{"formula": "Pm-3m TbZn(100) on Fm-3m CaS(100)", "xc": "r²SCAN+rVV10 with HSE06 band edges", "remark": "this method failed a lab check: a barrier's change between two metals on one substrate; 4f levels left out", "electron barrier [eV]": 0.266, "hole barrier [eV]": 3.13}
{"formula": "hexagonal Ti (101̄0)/cubic MgO (100)", "xc": "r²SCAN+rVV10 with HSE06 band edges", "remark": "this method failed a lab check: a barrier's change between two metals on one substrate", "electron barrier [eV]": 2.21, "hole barrier [eV]": 4.49}
{"formula": "R-3m Sb(0001) on P42/nmc ZrO2(100), fit 3", "xc": "r²SCAN+rVV10 with HSE06 band edges", "remark": "this method failed a lab check: a barrier's change between two metals on one substrate", "electron barrier [eV]": 2.73, "hole barrier [eV]": 2.96}
{"formula": "tetragonal Ta₃B₂ (100)/tetragonal SnO₂ (110)", "xc": "r²SCAN+rVV10 with HSE06 band edges", "remark": "this method failed a lab check: a barrier's change between two metals on one substrate", "electron barrier [eV]": -0.479, "hole barrier [eV]": 3.33}
{"formula": "cubic Al (100)/tetragonal WO₃ (001)", "xc": "r²SCAN+rVV10 with HSE06 band edges", "remark": "this method failed a lab check: a barrier's change between two metals on one substrate", "electron barrier [eV]": -0.856, "hole barrier [eV]": 2.52}
{"formula": "V (110)/HfO₂ (110) (polar orthorhombic hafnia structure)", "xc": "r²SCAN+rVV10 with HSE06 band edges", "electron barrier [eV]": 1.51}
{"formula": "trigonal ZrTe₂ (0001)/hexagonal CdBr₂ (0001)", "xc": "r²SCAN+rVV10 with HSE06 band edges", "remark": "this method failed a lab check: a barrier's change between two metals on one substrate", "electron barrier [eV]": 1.01, "hole barrier [eV]": 2.88}
{"formula": "cubic TiN (100)/SiC (110) [F4̄3m]", "xc": "r²SCAN+rVV10 with HSE06 band edges", "remark": "this method failed a lab check: a barrier's change between two metals on one substrate", "electron barrier [eV]": 0.528, "hole barrier [eV]": 1.70}
{"formula": "tetragonal MnAl (001)/cubic CaS (100), coincidence cell 2", "xc": "r²SCAN+rVV10 with HSE06 band edges", "remark": "this method failed a lab check: a barrier's change between two metals on one substrate", "electron barrier [eV]": 0.507, "hole barrier [eV]": 2.89}
{"formula": "tetragonal NbP (001)/cubic Si (111)", "xc": "r²SCAN+rVV10 with HSE06 band edges", "remark": "this method failed a lab check: a barrier's change between two metals on one substrate", "electron barrier [eV]": 0.244, "hole barrier [eV]": 0.872}
{"formula": "Cr (110)/La₂SiO₅ (1̄01) (X1 oxyorthosilicate type)", "xc": "r²SCAN+rVV10 with HSE06 band edges", "electron barrier [eV]": 2.05}
{"formula": "C49-TiSi2 on Ga2AsP(001)", "xc": "r²SCAN with HSE06 band edges", "remark": "this method failed a lab check: a barrier's change between two contacts on one III–V crystal; this method failed a lab check: a barrier's change between two nitrides or other such compounds on Si or Ge", "electron barrier [eV]": 1.23, "hole barrier [eV]": 0.579}
{"formula": "orthorhombic NbB (010)/cubic Si (110)", "xc": "r²SCAN+rVV10 with HSE06 band edges", "remark": "this method failed a lab check: a barrier's change between two metals on one substrate", "electron barrier [eV]": 0.809, "hole barrier [eV]": 0.307}
{"formula": "CoGa contact on InAs (001)", "xc": "r²SCAN with HSE06 band edges", "remark": "this method failed a lab check: a barrier's change between two contacts on one III–V crystal; this method failed a lab check: a barrier's change between two nitrides or other such compounds on Si or Ge", "electron barrier [eV]": -0.115, "hole barrier [eV]": 0.364}
{"formula": "cubic Au (111)/tetragonal CuAlS₂ (110), coincidence cell 2", "xc": "r²SCAN+rVV10 with HSE06 band edges", "remark": "this method failed a lab check: a barrier's change between two metals on one substrate", "electron barrier [eV]": 2.03, "hole barrier [eV]": 1.11}
{"formula": "Ni contact on BeTe (001)", "xc": "r²SCAN with HSE06 band edges", "remark": "this method failed a lab check: a barrier's change between two contacts on one III–V crystal; this method failed a lab check: a barrier's change between two nitrides or other such compounds on Si or Ge", "electron barrier [eV]": 2.15, "hole barrier [eV]": 0.259}
{"formula": "cubic V (110)/hexagonal GaN (101̄0)", "xc": "r²SCAN+rVV10 with HSE06 band edges", "remark": "this method failed a lab check: a barrier's change between two metals on one substrate", "electron barrier [eV]": 0.892, "hole barrier [eV]": 2.31}
{"formula": "P63/mcm Sc5Si3(10-10) on Imma NiFe2O4(100) [spinel (110)]", "xc": "r²SCAN+rVV10 with HSE06 band edges", "remark": "this method failed a lab check: a barrier's change between two metals on one substrate", "electron barrier [eV]": 0.864, "hole barrier [eV]": 1.65}
{"formula": "TaN (101̄1) [P6̄2m]/cubic BeSe (110)", "xc": "r²SCAN+rVV10 with HSE06 band edges", "remark": "this method failed a lab check: a barrier's change between two metals on one substrate", "electron barrier [eV]": 1.22, "hole barrier [eV]": 2.12}
{"formula": "tetragonal Sr₂Nb₅O₉ (001)/orthorhombic KNbO₃ (100)", "xc": "r²SCAN+rVV10 with HSE06 band edges", "remark": "this method failed a lab check: a barrier's change between two metals on one substrate", "electron barrier [eV]": -0.00825, "hole barrier [eV]": 3.30}
{"formula": "Fm-3m LaMg3(100) on Pm-3m ScF3(100)", "xc": "r²SCAN+rVV10 with HSE06 band edges", "remark": "this method failed a lab check: a barrier's change between two metals on one substrate", "electron barrier [eV]": 1.03, "hole barrier [eV]": 7.76}
{"formula": "orthorhombic FeAl₆ (001)/hexagonal AlN (101̄0)", "xc": "r²SCAN+rVV10 with HSE06 band edges", "remark": "this method failed a lab check: a barrier's change between two metals on one substrate", "electron barrier [eV]": 2.39, "hole barrier [eV]": 3.26}
{"formula": "Pm-3m ScPd3(110) on F-43m ZnS(110)", "xc": "r²SCAN+rVV10 with HSE06 band edges", "remark": "this method failed a lab check: a barrier's change between two metals on one substrate", "electron barrier [eV]": 1.63, "hole barrier [eV]": 1.77}
{"formula": "Er on Si(111)", "xc": "r²SCAN with HSE06 band edges", "remark": "4f levels left out", "electron barrier [eV]": 0.0963, "hole barrier [eV]": 1.02, "experiment": "Er on Si: Schottky barrier for electrons = 0.39 eV (n-type Si, contact is silicide formed by reaction of the metal), Schottky barrier for holes = 0.68 eV (p-type)"}